[HISS] single oxygen vacancy near the interface between (100)-oriented orthorhombic Hf0.5Zr0.5O2 and the amorphous SiO2 beneath it, 0.3 Å into the orthorhombic Hf0.5Zr0.5O2 from interface 2, total charge 0, reaction: the O vacancy + H2 → 2 H on its cations (remark: one path at one site in one model; an end point may not be fully relaxed; not checked against measurements): Ea (forward) = 0.85 eV, activation energy for the reverse reaction, Ea,r = 1.63 eV, EFS − EIS = -0.77 eV
[HISS] oxygen vacancy near the HfO2/Si(001) interface, 1.1 Å into the amorphous HfO2 from interface 1, the upper (001) face of Si against HfO2, total charge +2, reaction: H in the O vacancy + H on a nearby anion → the vacancy + H2 (remark: one path at one site in one model; not checked against measurements): Ea (forward) = 3.11 eV, activation energy for the reverse reaction, Ea,r = 0.05 eV, EFS − EIS = 3.06 eV
[HSE] a Si dangling bond (backed by one Ge, one O and one Si) near the interface of HfO2/SiO2 on Si0.5Ge0.5(001) strained to Si, 0.4 Å into the Si0.5Ge0.5 from interface 4, the lower (001) face of Si0.5Ge0.5 against SiO2, total charge -1, reaction: Si-H + H in a bond of the channel → bare Si + H2 (remark: one path at one site in one model; the bonds that change differ from those named; this method missed its lab check): Ea (forward) = 1.50 eV, activation energy for the reverse reaction, Ea,r = 0.62 eV, EFS − EIS = 0.88 eV
[r²SCAN] N dangling bond back-bonded to two Si atoms near the nitrided SiO2/Si0.75Ge0.25(110) interface, with the Si0.75Ge0.25 strained to Si, 0.3 Å into the amorphous SiO2 from interface 2, total charge 0, reaction: N-H + H′2 → N-H′ + HH′ (remark: one path at one site in one model; the same calculation in HSE06 missed its lab check): Ea (forward) = 3.23 eV, activation energy for the reverse reaction, Ea,r = 3.23 eV, EFS − EIS = 0.00 eV